## amorphous In-Ga oxide (In:Ga = 1:1), O atom (bonded to 5 In; 3.68 Å from the defect) at an O vacancy (charge +2; the missing O was bonded to 2 In and 2 Ga; nearest metals Ga at 2.0 Å, Ga at 2.1 Å, In at 2.4 Å, In at 2.5 Å and Ga at 3.2 Å)
DFT (r2SCAN) results
remark: such values missed their lab check; a learned potential made the glass
quadrupole coupling C_Q of ¹⁷O: 2.37 MHz
field-gradient asymmetry η: 0.61

## the reaction HI* → H* + I* on Si-terminated NbSi2(10-12) precovered with 9.8 Si per nm², 1.53 nm² cell
harmonic transition-state theory on RPBE//rev-vdW-DF2 results
remark: no saddle, as the path falls straight to the products
log10 of the backward rate constant in s⁻¹ (300 °C, per site at unit coverages): 1.3
log10 of the reaction probability per collision from the gas (300 °C): -3.1

## product complex for the gas-phase ligand-exchange reaction CoCl₂ + AlH(CH₃)₂ → CoHCl + Al(CH₃)₂Cl, 2S + 1 = 4
ωB97X-D3(BJ) results
entropy at 298 K and 1 bar relative to the separated reactants: -149.9 J/(mol K)
Cl-Al distance (additional bond between the two reactants): 2.31 Å
Cl-Al Mayer bond order (additional bond between the two reactants): 0.60
total Hirshfeld charge on the first reactant's atoms: 0.09 e
net spin population on the first reactant's atoms: 2.90

## sinoite (disilicon dinitride oxide), Cu_Si center, spin-polarized, total moment 2 μB at charge state -1 and 1 μB at charge state -2
DD-r2SCAN results
remark: such values missed their lab check
relaxation energy (charge -1, from the geometry of charge -2): 0.76 eV
Huang Rhys factor (charge -1, from the geometry of charge -2): 11
effective phonon energy (charge -1, along the -1/-2 configuration coordinate): 55 meV
relaxation energy (charge -2, from the geometry of charge -1): 0.78 eV
Huang Rhys factor (charge -2, from the geometry of charge -1): 12
effective phonon energy (charge -2, along the -1/-2 configuration coordinate): 55 meV

## hydrolysis of the In–P bond in the InP cluster model In(OH)₂(H₂O)-PH₂ by H2O in aqueous solution, hydrolysis pathway, in pure water, 3 extra water molecules treated explicitly
r2SCAN-D4/SMD//B3LYP-D4 results
remark: this method missed its lab check; the change with temperature is unreliable; the metal has fewer neighbors than in many solids, so may react far more easily than its film; the metal may hold too few waters; ωB97M-V's barriers on metals are below measured ones
log10 of the Eyring rate per bond in s⁻¹ (80 °C, in pure water): 0.8
log10 of the Eyring rate per bond in s⁻¹ (160 °C, in pure water): 2.4

## gallium zinc oxide (amorphous, 1 Ga per 5 Zn), O atom (bonded to 4 Zn; 3.57 Å from the defect) at an O vacancy (charge +2; the missing O was bonded to 2 Ga and 1 Zn; nearest metals Ga at 2.1 Å, Zn at 2.6 Å, Zn at 3.0 Å, Ga at 3.3 Å and Zn at 3.4 Å)
HSE06 on r2SCAN geometries results
remark: such values missed their lab check; a learned potential made the glass
quadrupole coupling C_Q of ¹⁷O: -1.44 MHz

## platinum at the coincidence-lattice interface between the (110) face of Mo and the (001) face of TiN, solute replacing Mo, d = 3.3 Å from the interface plane, solute density 1/0.84 nm⁻², coincidence cell 12:10, twist 26.2°, ε(TiN) = -1.9%, -4.1%
DFT (r2SCAN) results
remark: not checked against measurements; an idealized interface, with no sites tried inside the TiN
segregation energy from a substitutional site in bulk Mo (negative if bound): -0.78 eV

## h-boron nitride, B_N center, at the measured lattice, charge -1, spin 1/2, about C3v symmetry, nucleus: N with 3 B at 1.44 to 1.45 Å, 4.08 Å from the atom with the most spin, mean of 3 alike
DD-PBE0 on HSE06 geometries results
isotropic ¹⁴N hyperfine coupling a: 0.40 MHz
axial ¹⁴N hyperfine coupling b (A∥ = a + 2b): 0.22 MHz
quadrupole coupling eQVzz/h of ¹⁴N: -0.15 MHz
net spin on the atom (in its Voronoi cell): 0.004 electrons

## monoclinic hafnium oxide, Lu_Hf-Si_Hf associate, charge 0, spin 1/2, about C1 symmetry, nucleus: Hf with 7 O at 2.05 to 2.23 Å, 2.16 Å from the atom with the most spin
PBEsol on HSE06 geometries results
remark: a lower, rearranged state exists; the isotropic part lacks core polarization
isotropic ¹⁷⁷Hf hyperfine coupling a: -8.27 MHz
axial ¹⁷⁷Hf hyperfine coupling b (A∥ = a + 2b): -0.38 MHz

## inward diffusion of B at the Sc-terminated ScSi(010) surface, axes c < a < b, 1.7 B atoms/nm², from its most stable site on the surface to that up to 2.15 Å deep
r2SCAN+rVV10 on rescaled rev-vdW-DF2 geometries results
remark: not checked against measurements
overall barrier (without zero-point energy): 0.65 eV

## dissociation of adsorbed Mo(C₆H₆)₂ into adsorbed Mo(C₆H₆) and C₆H₆ on the Si-terminated (112) surface of tetragonal MoSi₂ carrying 6.1 Cl atoms per nm², slab cell with a surface area of 1.65 nm²
optB88-vdW//rev-vdW-DF2 results
remark: the same calculation in rev-vdW-DF2 missed its lab check on clean surfaces' barriers; the barrier may be too high, as the path starts above the reactants' lowest state; the surface itself rearranges; the layer rearranges into a higher form than its reference, and a lower one may exist; the search may have missed a lower arrangement of the layer; may include a further rebuilding of the surface; only an estimate, as no saddle converged
energy of the transition state relative to the gas-phase reactant: 0.99 eV

## clean Cu(100), ordered monolayer of the thiol C11H22S (R-SH → RS* + ½ H2, R = undec-10-enyl), molecular coverage 5.26 nm⁻², 2 per periodic cell
rev-vdW-DF2 results
remark: this kind of calculation missed its lab check; without the metal adatoms that real thiolates bind
monolayer thickness (from the uncoated surface's top atom to the molecules', not counting H): 14.2 Å

## zinc-blende boron phosphide, Alᵢ center, defect charge +2, spin magnetic moment 1 μB
DFT (r2SCAN) results
remark: the force constants are rough; sensitive to a small gap between the defect's levels
on-site force constant of Al (in any direction): 19.4 eV/Å²

## alpha-alumina (No. 167), Mg_Al-Hᵢ associate, μ_tot(q = +1) = 1 μB, μ_tot(q = 0) = 0 μB, q = +1 in a metastable atomic configuration
DD-r2SCAN results
remark: one charge is never the lowest (negative U)
transition level above valence band (+1/0): 1.31 eV
transition level below conduction band (+1/0): 8.84 eV

## gaseous Si(OMe)3(Me-amd), name: (N,N'-dimethylacetamidinato)trimethoxysilane
r2SCAN-D4//ωB97X-D3(BJ) results
remark: not checked against measurements
vertical ionization energy: 7.71 eV
adiabatic ionization energy: 7.30 eV

## a single Bi adatom at a B step (with a triangular microfacet) of Pd(111)
transition-state theory on r2SCAN+rVV10 with PBEsol's prefactor results
remark: this method missed its lab check on barriers; the slab's magnetism may be an artefact; the prefactor is assumed, and may be tenfold off; only a scale, as the barrier is under 3 kT
rate per path of descending the step by exchange (400 °C): 9.5e+10 s⁻¹

## Si₂H₆(ads) on freestanding ML-WSe₂, intact molecule, surface coverage 0.66 nm^-2
r2SCAN+rVV10 results
shortest nonbonded distance from adsorbate Si to surface Se: 3.71 Å
largest change in Si-Si bond length on adsorption: 0.013 Å
largest change in Si-H bond length on adsorption: 0.001 Å

## ZrSSe-on-PtSe₂ bilayer, with the ZrSSe layer ordered S-Zr-Se upward, going from AbC AcB to AbC BaC stacking by sliding, stacking listed bottom to top, anions in uppercase, layers strained to a common in-plane lattice constant
DFT (LDA) results
remark: not checked against measurements; the LDA lacks long-range dispersion
interlayer binding energy (in AbC BaC stacking): 12.56 meV/Å²

## a shorted capacitor of polar (Pca21) Hf0.5Zr0.5O2 (111) between Ru(0001) electrodes, 6 cation planes thick, ordered alloy, hcp Ru strained to fit the film, abrupt single-domain model, polarization counted from cubic fluorite, with Sc in place of all the outermost cations and 1/2 O removed for each outermost cation at its top interface, polarized away from the top interface
PBEsol on r2SCAN+rVV10 geometries results
remark: not checked against measurements
shift of the top interface's electron barrier from the stoichiometric interface's: 0.34 eV

## interstitial O in amorphous In-Zn oxide (In:Zn = 1:3), charge -2, as an oxide ion, with O bonded to Zn at 1.96 Å, Zn at 2.00 Å, Zn at 2.01 Å, Zn at 2.02 Å
DFT (r2SCAN) results
remark: a learned potential made the glass
highest harmonic wavenumber of the defect's atoms, with the host held: 486 cm-1
Bader charge of that O: -1.28 e

## gallium zinc oxide (amorphous, 1 Ga per 2 Zn), O atom (bonded to 1 Ga and 3 Zn; 3.11 Å from the defect) at an O vacancy holding one H (charge +1; as H on metal; the missing O was bonded to 1 Ga and 3 Zn; nearest metals Zn at 1.7 Å, Zn at 2.3 Å, Zn at 2.5 Å, Zn at 2.6 Å and Ga at 3.3 Å)
LAK on r2SCAN geometries results
remark: such values missed their lab check; a learned potential made the glass; includes a lasting rearrangement of the glass
quadrupole coupling C_Q of ¹⁷O: 2.99 MHz

## an adatom of I on free-standing monolayer 2H-MoTe2
dielectric-dependent range-separated hybrid r2SCAN results
remark: a further charge may be stable
highest stable charge: 1 e
lowest stable charge: -1 e

## ordered In₀.₁₂₅Al₀.₈₇₅N (No. 8), Ba_Al center, atomically ordered alloy, substitution at the 2a Wyckoff site, 4 neighbouring N atoms, average site–N distance 1.91 Å
DD-RSH-CAM results
distance from the Ba atom to its nearest neighbour, N (charge +2): 2.40 Å
displacement of the Ba atom from the lattice site (charge +2): 0.10 Å
distance from the Ba atom to its nearest neighbour, N (charge 0): 2.42 Å
displacement of the Ba atom from the lattice site (charge 0): 0.15 Å
distance from the Ba atom to its nearest neighbour, N (charge -1): 2.41 Å
displacement of the Ba atom from the lattice site (charge -1): 0.11 Å

## (101) face of α-cristobalite (SiO₂) bearing 4.9 single silanols (≡Si–OH) per square nanometre, reaction O-AlMe2* + Me2NNH2 → O-AlMe(NHNMe2)* + CH4 (co-reactant's ligand exchange; following O-H* + AlMe3 → O-AlMe2* + CH4; the grafted Al is bonded to one O and one OH of the surface), A_cell = 1.63 nm²
rev-vdW-DF2//r2SCAN+rVV10 results
remark: r2SCAN+rVV10 missed its lab check on barriers
activation barrier (from the adsorbed state): 0.72 eV
transition-state energy (relative to the separated reactants): -0.42 eV
reverse barrier (from the adsorbed products): 0.55 eV

## ordered Hf₀.₅Zr₀.₅O₂ (No. 7), Sc_Hf-V_O associate, on the O sublattice with 2 Hf and 1 Zr neighbours, average bond length 2.11 Å, total magnetization 1 μB for q = +2 and 0 μB for q = +1
HISS results
remark: such values missed their lab check
emission width at 0 K (electron capture at charge +2): 0.59 eV

## AlN(101̄0) with 1 ML of OH on Al and 1 ML of H on N (1 ML = one per top-layer atom of that element), Si atom (bonded to 4 Cl, and to 2 O of the surface) of intact adsorbed SiCl4, adsorbate coverage of 1.08 per nm²
r2SCAN+rVV10 results
remark: the surface is metastable, as it has a lower form; at best metastable, as a reacted form is lower
shortest bond length Si-Cl: 2.13 Å
longest bond length Si-Cl: 2.29 Å
bond length Si-O (to the surface): 1.89 Å
height above the adsorbate-free surface's top heavy atom: 1.4 Å

## decomposition of Co(CH₂CHCH₂)(CO)₃* to Co(CO)₃* + CH₂CHCH₂* on CH₂CHCH₂-covered Co/Si-terminated CoSi(100) at 2.6 CH₂CHCH₂/nm², slab cell with a surface area of 1.56 nm²
rev-vdW-DF2 results
Co-C distance in the transition state (breaking bond): 2.97 Å
magnitude of the transition state's imaginary frequency (rigid slab): 238 cm-1
net Bader charge on the adsorbate in the transition state: -1.52 e
zero-point correction to the forward barrier: -0.08 eV

## initially unpassivated ruthenium (101̄0) surface with chlorine adsorbed to an areal density of 1.1 atoms/nm², reaction 1/2 Cl2(g) → Cl(surface), 0.92 nm² slab cell
rev-vdW-DF2//r2SCAN+rVV10 results
remark: r2SCAN+rVV10 missed its lab check; its electronic state is in doubt; r2SCAN+rVV10's magnetism here may be an artefact
mean reaction energy (from zero up to this coverage): -2.62 eV

## bulk CdF2 (Fm-3m), etch reaction CdF2(s) + 2 C2H6(g) → Cd(C2H5)2(g) + 2 HF(g)
ωB97M-V//r2SCAN+rVV10 results
remark: only r2SCAN+rVV10 has a lab check's verdict
overall reaction energy per atom removed: 4.84 eV

## bare monoclinic WO₃(001) substrate, ordered monolayer of the carboxylic acid C12H25NO2 (R-COOH → RCOO* + H*, R = 11-aminoundecyl, H* on a surface anion), molecular coverage 1.84 nm⁻², 1 per periodic cell
optB88-vdW on rev-vdW-DF2 geometries results
remark: not checked against measurements; protons moved, so the layer isn't quite the equation's product
reaction energy per molecule (from the uncoated surface and the gas, negative if favourable): -2.60 eV

## H₂O₂* → 2 OH* reaction on the (111) facet of Rh carrying 1.9 EtCp ligands per nm², slab cell with a surface area of 1.57 nm²
harmonic transition-state theory on RPBE//rev-vdW-DF2 results
remark: any barrier to entering the layer is left out
log10 of the reaction probability per collision from the gas (300 °C, if the layer doesn't block it): -3.7

## HfSiO4 (I41/amd), N on O's site, net spin 1 μB at charge +4 and 2 μB at charge +3
hybrid DFT (HSE06) results
remark: it has rearranged away from the named sites; the same atoms are lower as another defect; one charge is never the lowest (negative U); the spin is unsure; such energies were too low in their lab check
vertical emission energy if radiative (electron capture at charge +4): 3.85 eV
vertical photoionization energy (hole release from charge +4): 3.39 eV